Computed values

OH-functionalized Si(100)-(2×1) with one OH/H pair on each dimer, identically oriented throughout the row, reaction O-H* + O-GaMe2* → (O)2GaMe* + CH4 (later ligand exchange; following O-H* + GaMe3 → O-GaMe2* + CH4; the grafted Ga is bonded to one O and one OH of the surface), periodic cell with a 1.18 nm² cross section; HSE06-D3(BJ)//r²SCAN+rVV10 with a ωB97M-V cluster correction (remark: r2SCAN+rVV10 missed its lab check on barriers); activation energy E_a 1.27 eV; reverse barrier height measured from the adsorbed product state 1.55 eV
α-cristobalite SiO2(101) with 4.9 single silanols per nm², N atom (in C10H24N3O3W; bonded to 2 C and W) of the adsorbed product of the step O-W(NtBu)2(NMe2)* + O3 → O-W(NtBu)2(NMeCH2-OOOH)* (earlier: W(NtBu)2(NMe2)2 binds at O-H and loses NMe2 as HNMe2), coverage 0.61 per nm²; PBEsol ΔSCF on r²SCAN+rVV10 geometries (remark: not checked against measurements; the product may have lower forms); ΔE_B(N 1s) w.r.t. N bonded to 2 C and W in gas-phase W(NtBu)2(NMe2)2 0.83 eV
cubic BAs, Si_B–H_i center, charge state 0; DFT (r2SCAN) (remark: such values missed their lab check; one k-point can split like atoms by about 0.3 eV); initial-state As 3d core-level shift (CLS) in binding energy vs. pristine bulk, mean over 3 atoms 2.3 Å from the defect centre -0.13 eV; initial-state As 3d core-level shift (CLS) in binding energy vs. pristine bulk, mean over 3 atoms 3.1 Å from the defect centre 0.00 eV; As 3d XPS binding energy shift from the pristine host (initial-state approximation, one atom 3.2 Å away from the defect center) -0.26 eV; As 3d XPS binding energy shift from the pristine host (initial-state approximation, one atom 3.9 Å away from the defect center) 0.06 eV; initial-state As 3d core-level shift (CLS) in binding energy vs. pristine bulk, mean over 3 atoms 4.6 Å from the defect centre -0.07 eV
zinc-blende ZnS (space group F-43m), Al on Zn's site next to interstitial H, charge 0, atom: Zn with 4 S at 2.34 to 2.38 Å, 2.3 Å from the defect; HSE06 ΔSCF on r²SCAN geometries (remark: such values missed their lab check, which had only other elements); Zn 2p binding energy shift with respect to the pristine bulk -0.11 eV
elementary step TaF5* → TaF4* + F* on the Al termination of Al3Ta(110) at 17.2 nm⁻² H precoverage, simulation cell of 1.4 nm² in the surface plane; RPBE//rev-vdW-DF2 (remark: the surface itself rearranges; the search may have missed a lower arrangement of the layer; may include a further rebuilding of the surface; it binds differently on the clean surface); difference in gas-referenced transition-state energy between the covered and clean surfaces (covered − clean) 0.85 eV
Mo replacing Co at the coincident-site interface formed by Si-terminated CoSi2(111) and Ta-terminated WC-type TaN(0001), 1 solute per 0.86 nm², 7:12 surface unit cell match, twist angle 10.9°, TaN strain -2.2% and -2.2%; DFT (r2SCAN) (remark: this method missed its lab check; an idealized interface, with no sites tried inside the TaN; the conductor would break within itself first); change in Griffith work of interfacial separation per solute atom (Rice-Wang, negative if embrittling), solute on the CoSi2 fracture surface 0.73 eV; W_sep(segregated) − W_sep(clean) per unit area, solute on the CoSi2 fracture surface 0.14 J m⁻²
N2H4 on PF3/Mo(110) at a precoverage of 3.6 PF3/nm², simulation cell of 1.12 nm² in the surface plane; RPBE//rev-vdW-DF2 (remark: the same calculation in rev-vdW-DF2 missed its lab check on clean surfaces); surface binding energy of the adsorbate, E_b (negative if bound) -1.35 eV; shift in adsorption energy vs. the clean surface (positive if weaker) -0.44 eV
SiH3Cl adsorbed on the CO-precovered Si-terminated CoSi2(111) surface (3.6 CO/nm²), simulation cell of 1.12 nm² in the surface plane; RPBE//rev-vdW-DF2 (remark: the same calculation in rev-vdW-DF2 missed its lab check on clean surfaces); surface binding energy of the adsorbate, E_b (negative if bound) 0.19 eV; shift in adsorption energy vs. the clean surface (positive if weaker) 0.05 eV
a-InZnO (In:Zn = 1:5), O atom (neighbours Zn at 1.90 Å (which has 3 O), Zn at 1.98 Å (4 O), Zn at 2.02 Å (4 O), In at 2.44 Å (6 O); 2.45 Å from the defect) at an O vacancy (charge +2; the missing O was bonded to 4 Zn; nearest metals Zn at 2.0 Å, Zn at 2.1 Å, Zn at 2.3 Å, Zn at 2.5 Å and Zn at 3.3 Å), 1 eV smearing, energy calibration from the experimental ZnO peak position; r²SCAN with half a core hole (remark: such values missed their lab check; a learned potential made the glass; includes a lasting rearrangement of the glass); E_onset (O K-edge, σ = 0.25 Mb) 531.06 eV; center of gravity of the O K-edge absorption from 528 to 548 eV 538.40 eV; energy of the 1st of 2 peaks in the oxygen K-edge X-ray absorption spectrum 534.8 eV; O K-edge absorption peak energy (2nd of 2 peaks) 537.7 eV
non-crystalline In–Ga–Zn oxide with [In]:[Ga]:[Zn] = 2:1:2, Zn atom (bonded to 5 O; to 4 O without the defect; 3.91 Å from the defect) at interstitial H (charge -1; as H on metal; nearest metals Ga at 1.7 Å, In at 1.8 Å, Zn at 3.0 Å, In at 3.0 Å and Zn at 3.1 Å); DFT (r2SCAN) (remark: such values missed their lab check; a learned potential made the glass; usually not the lowest form at this charge; includes a lasting rearrangement of the glass); C_Q(⁶⁷Zn) -26.8 MHz; asymmetry parameter η of the electric field gradient tensor 0.85
PbZrO3 (space group Pbam), Ru_i defect; hybrid DFT (HSE06) (remark: a lower state may be missing; less sure for a partly filled d or f shell; an unsure finite-size correction; the host's gap is unsure; this method missed its lab check); (5+/4+) CTL above the VBM 0.69 eV; (5+/4+) CTL below the CBM 3.24 eV
AlN in the sodium chloride structure with Ca occupying 6.25% of the cation positions and 2.08% of the N positions left vacant to balance the charge, no applied stress, one SQS realization with cell contents Al45Ca3N47; r²SCAN+rVV10 (remark: this method missed its lab check); relative energy (wurtzite phase = 0) 286.2 meV per formula unit